alpha-quartz silicon(IV) oxide in P3221, substitutional tin on the silicon site adjacent to a native oxygen interstitial (Sn_Si–O_i), charge +1, spin 1/2, about C1 symmetry, nucleus: Si with 4 O at 1.60 to 1.62 Å, 3.5 Å from the atom with the most spin by HSE (remark: the isotropic part lacks core polarization) → eigenvalue of A(²⁹Si) closest to zero 0.01 MHz, ²⁹Si A-tensor principal component of second-largest magnitude 0.89 MHz, silicon-29 hyperfine interaction along the principal axis of strongest coupling 0.92 MHz